First-principles data

Formula, Space group, Theory, Density [g/cm³], Energy above competing phases [meV/atom], Cohesive energy [eV/atom]
copper nickel oxide Cu₂NiO₃, "C2/c, No. 15", DFT-r2SCAN, 6.73, 41, 4.35